First-principles data

Compound; Symmetry; Case; Method; Result
Ta5Au3; P4/mmm; -; HSE06; lowest optical phonon at the zone centre (negative if imaginary) 40.09 cm⁻¹
Ca3Mg6BiSb2As3; P31m; -; TPSS; computed band gap 0.99 eV
CuCPS; R3m; R3m ordering, 40% unlike pairs; PET-OMat-S (machine-learned potential); volume 19.9 Å³ per atom
CaNaAuGeS4; C2; -; PBEsol; "density 4.171 g/cm³; mean distance to the nearest neighbour 2.383 Å; lattice constant a 9.319 Å; lattice constant b 6.994 Å; lattice constant c 6.930 Å; β of the conventional cell 125.7 °"